Relaxed structures from a DFT study of an O vacancy holding one H in amorphous In-Ga-Mg oxide (In:Ga:Mg = 1:1:1)

They can include metastable forms and reference structures, such as a clean host or a free molecule. Learned potentials proposed many of the starting structures, and made any amorphous part.

A periodic cell (Ga22HIn22Mg22O87, charge +1), relaxed in r2SCAN:
154
Lattice="12.4288 0 0 0 12.4288 0 0 0 12.4288" pbc="T T T"
O 6.804 8.834 0.029
O 5.278 6.151 0.294
In 1.925 0.117 0.419
O 8.355 1.656 0.391
Ga 1.298 4.545 0.393
O 8.349 11.35 0.399
In 6.732 4.587 0.512
O 8.38 5.825 0.49
O 2.104 6.394 0.598
Ga 9.567 0.327 0.663
Mg 6.609 0.959 0.727
O 0.187 2.797 0.732
O 5.702 2.825 0.677
Ga 11.39 6.919 0.797
In 2.005 8.668 0.772
Ga 8.4 9.53 0.754
O 3.208 1.666 1.044
Ga 11.005 3.808 0.954
O 12.365 8.477 1.032
O 12.128 5.279 1.269
In 5.271 7.958 1.455
O 4.786 10.006 1.469
O 2.193 4.223 2.072
O 11.011 10.863 2.083
O 1.022 0.379 2.275
O 10.309 0.984 2.281
O 5.815 0.287 2.404
O 10.01 4.017 2.449
O 3.223 7.956 2.362
O 8.677 8.793 2.408
Ga 2.524 6.057 2.484
In 8.339 6.552 2.537
In 1.108 2.473 2.642
O 6.99 4.817 2.604
O 10.603 6.923 2.558
In 11.174 8.968 2.834
In 4.066 1.316 2.935
Ga 5.096 11.057 2.878
Ga 9.513 2.423 3.103
O 6.338 7.513 3.183
O 7.776 1.873 3.257
O 3.448 11.723 3.4
O 1.145 6.737 3.481
Ga 10.67 12.056 3.475
Ga 6.765 3.355 3.573
In 11.948 5.51 3.693
O 3.965 5.665 3.656
O 0.633 9.57 3.871
In 1.383 11.542 3.895
O 0.012 3.542 4.031
O 6.468 10.691 4.032
Mg 7.418 0.092 4.14
O 5.112 2.761 4.118
Mg 8.222 9.687 4.073
O 2.544 2.086 4.218
Mg 2.249 8.267 4.161
Ga 5.056 6.959 4.408
O 9.161 11.476 4.378
O 8.593 6.284 4.609
O 11.97 0.114 4.724
In 3.437 4.012 4.819
O 10.19 8.973 4.799
O 10.03 2.25 4.876
O 4.263 8.544 4.962
O 7.289 3.556 5.414
Mg 11.844 2.431 5.478
Ga 9.813 7.277 5.454
Mg 5.832 9.691 5.548
O 11.566 6.66 5.576
Mg 12.318 8.694 5.598
H 1.809 11.712 5.761
O 2.105 5.099 5.922
Mg 7.428 5.403 5.857
O 5.623 6.08 5.947
O 7.521 0.934 6.03
Ga 8.669 2.445 5.999
Mg 2.761 1.237 6.051
O 1.69 8.301 6.126
O 4.553 0.344 6.159
In 5.702 2.114 6.219
O 7.719 9.625 6.269
In 9.601 10.481 6.417
O 3.789 2.919 6.69
Mg 3.385 8.968 6.722
O 0.92 1.677 6.823
In 12.229 12.091 6.8
O 11.568 3.849 6.94
O 11.682 10.029 6.898
Mg 1.972 6.646 7.082
In 1.224 3.834 7.233
O 4.906 10.046 7.211
O 9.531 7.248 7.255
Mg 11.237 6.129 7.605
O 10.067 12.164 7.573
Ga 4.896 11.812 7.672
O 9.091 2.58 7.789
O 7.764 5.096 7.756
Ga 5.241 6.361 7.764
O 3.691 7.358 7.823
In 8.067 0.695 8.161
O 6.276 2.327 8.278
Ga 8.186 6.769 8.348
Mg 6.689 9.706 8.307
O 6.527 7.601 8.387
Ga 10.683 3.291 8.486
O 0.936 5.638 8.468
O 6.546 11.754 8.549
Mg 4.23 3.017 8.721
Mg 12.415 9.47 8.722
O 0.458 12.035 8.739
O 5.185 4.816 8.785
Ga 6.875 3.976 8.921
O 3.672 12.391 8.945
O 2.225 3.199 9.004
O 11.583 7.706 9.019
Mg 1.025 1.519 9.074
O 10.517 4.989 9.213
O 1.966 9.514 9.165
O 11.537 1.982 9.473
Mg 10.826 12.299 9.656
In 3.541 8.303 9.753
O 8.175 9.699 9.816
Ga 2.045 4.785 9.956
O 5.349 9.345 10.015
O 8.879 0.562 10.072
Mg 12.061 6.073 10.071
O 8.492 6.99 10.144
In 1.941 11.362 10.099
O 3.081 6.306 10.241
O 11.317 10.327 10.198
In 10.036 8.578 10.265
Ga 4.66 0.38 10.485
Mg 6.972 8.234 10.549
O 4.47 2.169 10.563
O 7.678 3.911 10.604
Mg 7.831 11.461 10.749
O 1.256 0.859 11.002
Mg 8.758 2.28 11.082
O 0.613 4.71 11.085
In 9.347 5.276 11.064
Mg 11.965 1.947 11.455
O 10.894 6.673 11.522
O 3.513 11.696 11.54
O 6.099 12.184 11.487
O 10.309 3.405 11.744
O 3.077 4.244 11.82
O 11.006 0.163 11.933
O 3.669 8.392 11.941
In 5.087 10.26 11.884
Ga 3.623 6.125 11.973
Ga 4.073 2.778 12.253
O 9.965 9.078 12.335
O 1.259 10.56 12.337
In 11.56 10.504 12.354

A periodic cell (Ga22HIn22Mg22O87, charge +1), relaxed in HSE06:
154
Lattice="12.4288 0 0 0 12.4288 0 0 0 12.4288" pbc="T T T"
O 6.794 8.829 0.011
O 5.251 6.159 0.318
In 1.923 0.121 0.424
O 8.335 1.63 0.373
Ga 1.285 4.554 0.392
O 8.356 11.323 0.386
O 8.352 5.812 0.507
O 5.7 2.85 0.633
In 6.695 4.617 0.572
O 2.103 6.396 0.602
Ga 9.543 0.313 0.661
Mg 6.579 0.979 0.698
O 0.181 2.8 0.73
Ga 8.396 9.507 0.745
Ga 11.378 6.915 0.8
In 2.001 8.67 0.766
O 3.226 1.657 1.029
Ga 11.001 3.806 0.951
O 12.376 8.454 1.03
O 12.115 5.278 1.273
In 5.26 7.973 1.449
O 4.812 10.016 1.46
O 2.175 4.229 2.062
O 11.025 10.823 2.096
O 1.053 0.406 2.29
O 10.284 0.944 2.284
O 5.798 0.314 2.371
O 10.008 3.98 2.442
O 3.216 7.961 2.35
O 8.626 8.772 2.399
Ga 2.516 6.058 2.482
In 8.324 6.569 2.547
In 1.102 2.494 2.647
O 6.993 4.806 2.642
O 10.61 6.936 2.566
In 4.058 1.326 2.931
In 11.26 8.949 2.852
Ga 5.109 11.085 2.858
Ga 9.527 2.398 3.113
O 6.313 7.482 3.155
O 7.788 1.864 3.281
O 3.463 11.738 3.398
O 1.145 6.744 3.48
Ga 10.68 12.025 3.471
Ga 6.776 3.338 3.6
In 11.953 5.526 3.694
O 3.938 5.662 3.672
O 0.677 9.578 3.88
In 1.406 11.555 3.899
O 0.001 3.561 4.026
O 6.475 10.713 4.017
O 5.118 2.751 4.13
Mg 8.238 9.697 4.055
Mg 7.444 0.089 4.16
O 2.552 2.118 4.21
Mg 2.266 8.265 4.155
Ga 5.058 6.943 4.397
O 9.171 11.469 4.384
O 8.595 6.309 4.609
O 11.973 0.059 4.724
In 3.451 4.012 4.842
O 10.233 8.975 4.783
O 10.042 2.241 4.888
O 4.287 8.538 4.942
O 7.298 3.553 5.429
Ga 9.825 7.291 5.449
Mg 11.842 2.477 5.493
Mg 5.861 9.691 5.525
O 11.571 6.66 5.576
Mg 12.349 8.703 5.613
Mg 7.434 5.409 5.843
H 1.826 11.747 5.753
O 5.63 6.085 5.942
O 7.524 0.935 6.037
Mg 2.758 1.26 6.046
Ga 8.674 2.438 6.002
O 2.121 5.085 5.951
O 1.72 8.296 6.124
O 4.539 0.354 6.177
In 5.704 2.102 6.227
O 7.753 9.612 6.22
In 9.619 10.478 6.394
O 3.807 2.923 6.693
Mg 3.432 8.935 6.69
O 0.911 1.697 6.81
In 12.226 12.095 6.8
O 11.693 10.03 6.906
O 11.569 3.861 6.961
Mg 1.984 6.645 7.086
O 9.539 7.253 7.247
O 4.926 10.04 7.183
In 1.212 3.846 7.251
Mg 11.232 6.145 7.615
O 10.067 12.147 7.564
O 7.77 5.11 7.738
Ga 4.895 11.799 7.664
O 9.099 2.566 7.787
Ga 5.257 6.366 7.76
O 3.702 7.358 7.832
In 8.073 0.685 8.16
O 6.284 2.329 8.268
Ga 8.198 6.773 8.343
Mg 6.682 9.704 8.31
O 6.542 7.606 8.373
Ga 10.673 3.299 8.498
O 0.932 5.656 8.474
O 6.556 11.746 8.512
Mg 4.235 3.038 8.719
Mg 12.398 9.47 8.744
O 0.463 12.053 8.729
O 5.207 4.819 8.772
Ga 6.895 3.974 8.896
O 2.218 3.217 9.004
O 11.56 7.715 9.045
O 3.679 12.339 8.953
Mg 1.006 1.532 9.088
O 10.505 4.994 9.217
O 1.93 9.506 9.233
O 11.528 1.991 9.485
Mg 10.817 12.293 9.653
In 3.52 8.304 9.757
O 8.169 9.7 9.816
Ga 2.032 4.807 9.955
O 5.33 9.332 10.012
O 8.874 0.553 10.065
Mg 12.028 6.074 10.083
O 8.488 6.994 10.14
In 1.935 11.373 10.094
O 3.099 6.304 10.241
O 11.303 10.335 10.206
In 10.021 8.585 10.274
Ga 4.639 0.366 10.488
O 4.444 2.152 10.55
Mg 6.967 8.241 10.537
O 7.71 3.9 10.558
Mg 7.834 11.455 10.76
O 1.242 0.843 11.008
Mg 8.754 2.276 11.08
O 0.613 4.742 11.088
In 9.319 5.272 11.072
Mg 11.945 1.925 11.47
O 10.861 6.652 11.538
O 3.496 11.685 11.543
O 6.085 12.169 11.471
O 10.295 3.405 11.75
O 3.068 4.246 11.819
O 10.992 0.152 11.946
O 3.652 8.403 11.938
In 5.077 10.253 11.873
Ga 3.612 6.12 11.976
Ga 4.062 2.78 12.235
O 9.972 9.074 12.333
In 11.553 10.505 12.358
O 1.242 10.569 12.387

A periodic cell (Ga22In22Mg22O88), relaxed in r2SCAN:
154
Lattice="12.4288 0 0 0 12.4288 0 0 0 12.4288" pbc="T T T"
O 6.805 8.806 0.05
O 5.277 6.13 0.291
In 1.958 0.077 0.426
O 8.371 1.651 0.443
Ga 1.302 4.506 0.405
In 6.735 4.567 0.513
O 8.38 5.814 0.509
O 8.338 11.344 0.455
O 2.11 6.355 0.616
Ga 9.573 0.313 0.717
Mg 6.623 0.935 0.741
O 0.182 2.771 0.747
O 5.711 2.8 0.668
Ga 11.383 6.889 0.823
In 1.997 8.636 0.792
Ga 8.386 9.517 0.793
O 3.24 1.628 1.027
Ga 11.007 3.784 0.975
O 12.358 8.448 1.044
O 12.13 5.253 1.283
In 5.252 7.928 1.469
O 4.806 9.977 1.481
O 2.186 4.174 2.084
O 10.99 10.836 2.107
O 1.01 0.339 2.263
O 10.332 0.968 2.329
O 5.865 0.274 2.432
O 3.203 7.922 2.384
O 8.645 8.778 2.449
O 10.066 3.995 2.511
Ga 2.51 6.01 2.505
O 7.006 4.795 2.605
In 8.312 6.554 2.558
O 10.584 6.898 2.571
In 1.099 2.42 2.67
In 4.1 1.308 2.925
In 11.169 8.939 2.854
Ga 5.126 11.042 2.881
Ga 9.543 2.402 3.165
O 6.293 7.48 3.205
O 7.803 1.865 3.299
O 3.459 11.716 3.269
O 1.119 6.674 3.491
Ga 10.704 12.03 3.516
Ga 6.792 3.348 3.598
In 11.918 5.441 3.715
O 3.944 5.63 3.685
O 0.608 9.525 3.873
In 1.44 11.487 3.879
O 5.131 2.761 4.115
O 0.044 3.484 4.098
Mg 8.229 9.681 4.129
O 6.467 10.663 4.061
Mg 7.415 0.081 4.183
O 2.568 2.031 4.214
Mg 2.207 8.217 4.19
Ga 4.999 6.959 4.438
O 9.172 11.471 4.406
O 8.561 6.286 4.629
O 12.003 0.095 4.752
In 3.424 3.947 4.835
O 10.191 8.954 4.826
O 10.047 2.242 4.934
O 4.203 8.547 4.983
O 7.309 3.556 5.44
Mg 11.873 2.311 5.533
Ga 9.795 7.26 5.475
O 11.533 6.608 5.579
Mg 12.277 8.671 5.615
Mg 5.807 9.656 5.573
Mg 7.407 5.405 5.886
O 2.038 11.565 5.897
Mg 2.787 1.045 6.039
O 2.154 5.081 5.962
O 5.614 6.102 5.971
O 4.684 0.319 6.087
O 7.54 0.934 6.065
Ga 8.684 2.434 6.055
O 1.631 8.246 6.138
In 5.723 2.12 6.229
O 7.715 9.622 6.287
In 9.606 10.515 6.451
O 3.787 2.846 6.695
Mg 3.235 9.141 6.723
In 0.166 11.912 6.746
O 0.955 1.664 6.866
O 11.663 10.002 6.937
O 11.574 3.812 6.97
Mg 1.994 6.635 7.105
In 1.238 3.796 7.226
O 4.894 10.031 7.237
O 9.529 7.218 7.276
Mg 11.24 6.09 7.615
Ga 4.872 11.808 7.63
O 9.906 12.102 7.702
O 9.079 2.575 7.846
O 7.753 5.093 7.783
Ga 5.208 6.393 7.778
O 3.677 7.423 7.818
In 8.037 0.671 8.213
O 6.269 2.336 8.297
Mg 6.657 9.72 8.347
Ga 8.176 6.768 8.366
O 6.519 7.601 8.417
Ga 10.685 3.269 8.515
O 0.928 5.622 8.475
O 6.459 11.783 8.631
Mg 4.216 2.992 8.712
O 5.159 4.823 8.779
Mg 12.385 9.445 8.757
O 0.399 12.023 8.784
Ga 6.851 3.982 8.945
O 3.649 12.41 8.901
O 2.222 3.189 9.022
O 11.566 7.685 9.049
Mg 0.998 1.511 9.068
O 1.957 9.521 9.137
O 10.514 4.972 9.239
O 11.525 1.968 9.515
Mg 10.8 12.271 9.591
In 3.524 8.305 9.757
O 8.153 9.696 9.857
Ga 2.032 4.777 9.953
O 5.338 9.328 10.039
O 8.851 0.569 10.139
Mg 12.051 6.057 10.09
In 1.945 11.376 10.075
O 3.072 6.297 10.245
O 8.482 6.98 10.165
O 11.299 10.301 10.234
In 10.019 8.565 10.302
Ga 4.712 0.336 10.425
O 4.495 2.128 10.544
O 7.653 3.912 10.637
Mg 6.96 8.221 10.569
Mg 7.849 11.45 10.811
O 1.265 0.844 11.019
Mg 8.746 2.275 11.123
O 0.617 4.707 11.103
In 9.342 5.267 11.082
Mg 11.965 1.885 11.483
O 10.886 6.661 11.544
O 3.528 11.668 11.492
O 6.103 12.163 11.521
O 10.293 3.402 11.773
O 3.087 4.212 11.821
In 5.085 10.243 11.901
O 11.005 0.136 11.988
Ga 3.618 6.096 11.975
O 3.656 8.37 11.953
Ga 4.087 2.736 12.227
O 9.951 9.071 12.373
O 1.268 10.529 12.358
In 11.563 10.491 12.38

A periodic cell (Ga22HIn22Mg22O87, net moment 1 μB), relaxed in r2SCAN:
154
Lattice="12.4288 0 0 0 12.4288 0 0 0 12.4288" pbc="T T T"
O 6.755 8.826 0.098
O 8.25 1.655 0.345
O 5.257 6.185 0.265
Ga 1.265 4.5 0.385
In 1.8 0.218 0.464
O 8.318 11.344 0.453
Ga 9.497 0.377 0.604
In 6.685 4.604 0.608
O 8.339 5.818 0.564
O 2.07 6.374 0.599
Mg 6.521 0.965 0.701
O 0.175 2.759 0.746
O 5.647 2.849 0.692
In 1.935 8.656 0.779
Ga 8.367 9.514 0.789
Ga 11.407 6.831 0.866
O 3.184 1.667 1.039
Ga 10.983 3.765 0.996
O 12.32 8.437 1.01
O 12.13 5.205 1.276
In 5.257 7.954 1.494
O 4.777 10.001 1.512
O 11.028 10.82 2.007
O 2.176 4.214 2.072
O 10.315 1.071 2.179
O 0.892 0.476 2.321
O 3.211 7.93 2.323
O 5.772 0.338 2.404
O 9.924 4.005 2.446
O 8.758 8.802 2.444
Ga 2.492 6.034 2.484
In 8.427 6.502 2.639
O 10.667 6.876 2.649
In 1.031 2.57 2.722
O 6.966 4.834 2.7
In 11.171 8.941 2.841
In 4.026 1.375 2.931
Ga 5.041 11.117 2.879
O 6.396 7.465 3.148
Ga 9.535 2.422 3.168
O 7.793 1.877 3.251
O 3.369 11.769 3.318
Ga 10.685 12.096 3.271
O 1.17 6.744 3.526
Ga 6.788 3.339 3.625
O 3.992 5.624 3.595
O 0.689 9.536 3.781
In 1.284 11.537 3.822
Mg 8.214 9.865 3.961
O 6.421 10.774 4.035
Mg 7.372 0.144 4.111
In 11.987 5.588 4.075
Mg 2.314 8.308 4.102
O 2.544 2.177 4.213
O 5.136 2.745 4.156
O 12.341 3.542 4.159
O 9.155 11.576 4.227
Ga 5.148 6.841 4.362
O 8.737 6.353 4.719
O 11.81 12.24 4.725
O 10.051 2.108 4.921
In 3.494 4.054 4.867
O 4.341 8.435 4.861
O 10.432 9.079 4.899
O 7.361 3.539 5.437
Mg 5.936 9.507 5.411
Mg 11.856 2.288 5.628
Mg 12.333 8.6 5.581
H 1.894 11.891 5.567
Ga 9.165 7.878 5.655
O 7.78 9.066 5.705
O 2.105 5.128 5.902
Mg 7.527 5.383 5.888
O 5.652 5.988 5.941
O 11.955 6.673 5.901
O 7.474 0.9 6.018
Mg 2.751 1.355 6.043
Ga 8.681 2.369 6.037
In 10.466 11.086 6.022
O 1.806 8.48 6.073
O 4.481 0.356 6.176
In 5.705 2.09 6.25
Mg 3.605 8.797 6.623
O 3.851 2.974 6.7
O 1.015 1.818 6.839
Mg 1.694 6.711 6.942
O 11.488 3.828 6.961
O 12.031 9.973 6.966
O 5.068 9.96 7.102
In 1.169 3.897 7.225
In 1.497 10.891 7.174
O 9.438 7.23 7.329
Mg 11.104 6.141 7.604
Ga 4.826 11.723 7.612
O 9.798 11.992 7.679
O 9.043 2.503 7.828
O 7.75 5.051 7.796
Ga 5.182 6.291 7.758
O 3.608 7.272 7.805
In 7.993 0.575 8.168
O 6.247 2.28 8.308
Ga 8.104 6.718 8.432
O 6.45 7.557 8.398
Ga 10.623 3.263 8.499
O 0.889 5.673 8.496
Mg 6.522 9.665 8.514
O 6.428 11.703 8.582
Mg 4.194 3.021 8.737
O 0.557 11.981 8.718
O 5.173 4.784 8.82
Mg 0.967 1.491 8.943
Ga 6.856 3.922 8.941
Mg 12.223 9.375 8.858
O 2.207 3.226 8.996
O 3.638 12.235 8.955
O 11.424 7.653 9.122
O 1.793 9.492 9.237
O 10.437 4.95 9.251
O 11.488 1.929 9.444
Mg 10.768 12.277 9.467
In 3.412 8.264 9.731
Ga 1.985 4.808 9.918
O 8.021 9.635 9.934
O 8.813 0.524 10.096
Mg 11.96 6.019 10.108
O 5.239 9.266 10.053
O 8.378 6.928 10.23
O 11.177 10.343 10.198
O 3.068 6.283 10.262
In 9.887 8.547 10.314
In 1.817 11.355 10.274
Ga 4.619 0.315 10.456
O 4.443 2.111 10.551
O 7.644 3.885 10.623
Mg 6.854 8.143 10.666
Mg 7.799 11.433 10.821
O 1.203 0.91 11.014
Mg 8.714 2.257 11.048
O 0.582 4.683 11.079
In 9.294 5.229 11.136
Mg 11.915 1.945 11.423
O 6.037 12.127 11.506
O 10.826 6.613 11.604
O 3.446 11.724 11.597
O 10.279 3.355 11.776
O 3.052 4.22 11.834
O 10.965 0.179 11.941
O 3.548 8.463 11.916
In 4.971 10.241 11.911
Ga 3.586 6.071 11.992
Ga 4.041 2.748 12.226
O 9.902 9.07 12.338
In 11.465 10.523 12.324
O 1.169 10.614 12.368

A periodic cell (Ga22HIn22Mg22O87, net moment 1 μB), relaxed in HSE06:
154
Lattice="12.4288 0 0 0 12.4288 0 0 0 12.4288" pbc="T T T"
O 6.751 8.815 0.085
O 8.233 1.627 0.325
O 5.231 6.191 0.301
Ga 1.26 4.503 0.387
O 8.319 11.319 0.438
In 1.803 0.223 0.465
Ga 9.475 0.358 0.601
O 8.315 5.805 0.581
O 2.076 6.375 0.608
Mg 6.496 0.982 0.683
O 0.175 2.757 0.744
O 5.652 2.874 0.66
In 6.651 4.636 0.671
In 1.931 8.651 0.775
Ga 8.369 9.493 0.77
Ga 11.407 6.82 0.873
O 3.206 1.655 1.031
Ga 10.984 3.759 0.982
O 12.331 8.416 1.016
O 12.126 5.196 1.276
In 5.248 7.971 1.49
O 4.801 10.012 1.501
O 11.023 10.78 2.005
O 2.166 4.217 2.07
O 10.286 1.021 2.186
O 0.926 0.491 2.33
O 3.207 7.94 2.316
O 5.753 0.356 2.382
O 9.923 3.959 2.425
O 8.737 8.783 2.427
Ga 2.493 6.035 2.485
In 8.417 6.521 2.644
In 1.026 2.584 2.725
O 6.973 4.823 2.739
O 10.675 6.879 2.656
In 4.013 1.374 2.936
In 11.216 8.925 2.855
Ga 5.043 11.135 2.865
O 6.376 7.448 3.128
Ga 9.543 2.393 3.168
O 7.798 1.865 3.275
O 3.374 11.773 3.328
Ga 10.668 12.049 3.267
O 1.178 6.745 3.53
Ga 6.791 3.32 3.647
O 3.977 5.625 3.614
O 0.711 9.54 3.78
In 1.291 11.539 3.822
Mg 8.196 9.858 3.933
O 6.413 10.787 4.028
Mg 7.388 0.135 4.134
O 12.338 3.565 4.149
In 12.005 5.604 4.091
Mg 2.321 8.308 4.102
O 2.545 2.196 4.209
O 5.133 2.735 4.164
O 9.15 11.549 4.238
Ga 5.143 6.844 4.36
O 8.733 6.359 4.712
O 11.804 12.173 4.703
O 10.062 2.109 4.926
In 3.494 4.052 4.878
O 4.348 8.44 4.857
O 10.456 9.068 4.901
O 7.362 3.535 5.449
Mg 5.938 9.517 5.406
Mg 11.853 2.355 5.64
Ga 9.169 7.881 5.645
Mg 12.351 8.597 5.597
H 1.886 11.912 5.568
O 7.779 9.058 5.667
O 2.109 5.116 5.919
Mg 7.522 5.387 5.872
O 5.658 6.007 5.939
O 11.96 6.672 5.907
O 7.474 0.904 6.022
Mg 2.749 1.377 6.046
Ga 8.682 2.366 6.034
In 10.479 11.067 6.019
O 1.819 8.468 6.07
O 4.469 0.368 6.198
In 5.702 2.082 6.258
Mg 3.613 8.795 6.619
O 3.861 2.982 6.698
O 1.013 1.845 6.836
Mg 1.711 6.709 6.941
O 11.499 3.846 6.982
O 12.043 9.969 6.978
O 5.071 9.963 7.095
In 1.171 3.911 7.247
In 1.492 10.905 7.177
O 9.445 7.252 7.324
Mg 11.107 6.16 7.615
Ga 4.829 11.721 7.614
O 9.802 11.972 7.665
O 9.059 2.49 7.817
O 7.76 5.068 7.776
Ga 5.197 6.306 7.756
O 3.622 7.283 7.815
In 8.01 0.56 8.158
O 6.252 2.289 8.294
Ga 8.116 6.725 8.425
O 6.465 7.565 8.392
Ga 10.62 3.269 8.508
O 0.895 5.692 8.501
Mg 6.51 9.669 8.519
O 6.445 11.699 8.551
Mg 4.203 3.042 8.737
O 0.58 11.994 8.716
O 5.195 4.793 8.804
Mg 0.961 1.5 8.947
Ga 6.875 3.926 8.914
Mg 12.234 9.367 8.867
O 2.211 3.249 9.001
O 3.649 12.202 8.966
O 11.413 7.66 9.146
O 10.432 4.955 9.253
O 1.791 9.491 9.267
O 11.486 1.932 9.446
Mg 10.76 12.269 9.453
In 3.406 8.265 9.736
Ga 1.981 4.835 9.917
O 8.022 9.644 9.928
O 8.812 0.518 10.082
Mg 11.933 6.018 10.124
O 5.232 9.258 10.056
O 8.384 6.938 10.222
O 11.185 10.348 10.193
O 3.092 6.285 10.268
In 9.879 8.565 10.303
In 1.806 11.352 10.284
Ga 4.595 0.313 10.464
O 4.426 2.106 10.546
O 7.68 3.877 10.574
Mg 6.862 8.156 10.652
Mg 7.792 11.438 10.821
O 1.19 0.895 11.025
Mg 8.712 2.251 11.042
O 0.594 4.718 11.084
In 9.271 5.227 11.141
Mg 11.899 1.917 11.429
O 6.02 12.12 11.494
O 10.802 6.585 11.627
O 3.431 11.717 11.601
O 10.271 3.351 11.772
O 3.048 4.221 11.844
O 3.531 8.485 11.913
In 4.961 10.24 11.901
O 10.949 0.165 11.952
Ga 3.579 6.061 12
Ga 4.038 2.752 12.219
O 9.91 9.073 12.317
In 11.46 10.525 12.319
O 1.154 10.62 12.382

A periodic cell (Ga22HIn22Mg22O87, charge -1), relaxed in r2SCAN:
154
Lattice="12.4288 0 0 0 12.4288 0 0 0 12.4288" pbc="T T T"
O 6.817 8.819 0.096
In 1.95 0.16 0.22
O 5.295 6.152 0.265
Ga 1.336 4.476 0.434
O 8.398 1.652 0.508
In 6.727 4.583 0.513
O 8.371 5.828 0.518
O 5.753 2.8 0.627
O 8.391 11.355 0.57
O 0.183 2.75 0.744
O 2.112 6.307 0.669
Ga 9.628 0.338 0.792
Mg 6.635 0.925 0.777
Ga 11.488 6.883 0.839
Ga 8.409 9.515 0.823
O 3.347 1.544 0.939
Ga 11.021 3.773 0.976
O 12.37 8.482 1.032
In 2.085 8.841 0.982
O 12.159 5.223 1.314
In 5.314 7.91 1.512
O 4.812 9.967 1.535
O 1.104 0.358 2.137
O 2.214 4.103 2.106
O 11.126 10.864 2.153
O 10.39 0.981 2.4
O 5.846 0.265 2.457
O 10.038 3.992 2.484
Ga 2.581 5.956 2.515
O 3.36 7.763 2.467
O 8.72 8.759 2.459
O 7.014 4.768 2.61
In 8.375 6.491 2.581
O 10.63 6.869 2.593
In 1.046 2.384 2.697
In 4.037 1.27 2.911
In 11.133 8.934 2.872
In 1.648 10.891 2.85
Ga 5.128 11.042 2.937
Ga 9.544 2.412 3.191
O 7.81 1.838 3.311
O 6.372 7.477 3.259
O 1.191 6.6 3.53
O 3.51 11.705 3.546
Ga 6.773 3.31 3.586
Ga 10.79 12.029 3.583
In 11.947 5.431 3.74
O 4.033 5.553 3.7
O 0.5 9.449 4.009
O 5.118 2.706 4.091
O 0 3.457 4.117
Mg 8.233 9.646 4.139
O 6.491 10.639 4.085
Mg 7.443 0.053 4.179
O 2.553 2.068 4.205
Mg 2.21 8.142 4.256
Ga 5.022 6.941 4.44
O 9.2 11.446 4.399
O 8.605 6.191 4.652
In 3.424 3.949 4.837
O 11.935 0.224 4.878
O 10.102 8.918 4.862
O 10.002 2.319 4.968
O 4.22 8.504 5.056
O 7.266 3.518 5.446
Mg 11.843 2.233 5.548
Ga 9.787 7.221 5.507
O 11.54 6.601 5.623
Mg 5.808 9.655 5.611
Mg 12.257 8.608 5.673
Mg 7.399 5.361 5.895
Mg 2.787 1.203 6.001
O 2.155 5.082 5.984
O 5.633 6.107 6.002
O 4.578 0.313 6.056
O 7.491 0.885 6.084
Ga 8.639 2.395 6.09
H 2.103 11.498 6.09
In 5.705 2.085 6.191
O 1.638 8.221 6.193
O 7.663 9.66 6.382
In 9.584 10.532 6.45
In 0.393 11.777 6.562
O 3.821 2.874 6.681
O 1.02 1.674 6.836
Mg 3.284 8.989 6.832
O 11.652 10.023 6.903
O 11.547 3.772 6.974
In 1.192 3.814 7.231
Mg 1.983 6.603 7.165
O 9.527 7.224 7.311
O 4.861 10.049 7.265
Ga 4.675 11.82 7.606
Mg 11.244 6.11 7.667
O 7.745 5.101 7.798
Ga 5.22 6.362 7.812
O 9.659 12.049 7.782
O 9.022 2.572 7.877
O 3.677 7.354 7.895
In 7.895 0.687 8.296
O 6.275 2.339 8.262
Ga 8.156 6.779 8.382
Mg 6.58 9.739 8.424
Ga 10.64 3.269 8.513
O 0.887 5.615 8.497
O 6.501 7.601 8.455
O 0.357 11.982 8.645
Mg 4.213 2.966 8.702
Mg 12.357 9.504 8.737
O 3.465 0.092 8.802
O 5.166 4.797 8.815
O 6.139 11.943 8.813
Mg 0.992 1.478 8.961
O 2.23 3.203 8.991
Ga 6.862 3.967 8.956
O 1.989 9.522 8.986
O 11.573 7.71 9.076
O 10.511 4.975 9.254
O 11.492 1.94 9.457
Mg 10.752 12.29 9.482
In 3.456 8.309 9.828
O 8.071 9.738 9.902
Ga 2.053 4.729 10.003
In 1.919 11.388 9.975
Mg 12.072 6.062 10.125
O 5.296 9.296 10.087
O 8.782 0.594 10.184
O 8.484 7.004 10.181
O 11.192 10.351 10.151
Ga 4.855 0.262 10.275
O 3.016 6.302 10.29
In 9.988 8.598 10.276
O 4.584 2.063 10.48
O 7.667 3.919 10.645
Mg 6.934 8.22 10.613
O 1.256 0.963 10.884
Mg 7.915 11.45 10.964
O 0.619 4.67 11.13
In 9.354 5.283 11.1
Mg 8.738 2.281 11.181
O 3.578 11.661 11.331
Mg 11.962 1.928 11.419
O 10.902 6.651 11.582
O 6.138 12.132 11.602
O 10.302 3.408 11.769
O 3.129 4.183 11.797
In 5.063 10.262 11.943
O 11.006 0.177 12.006
Ga 3.597 6.138 12.016
O 3.609 8.368 12.011
O 1.192 10.668 11.974
Ga 4.151 2.691 12.148
O 9.944 9.126 12.331
In 11.561 10.52 12.308
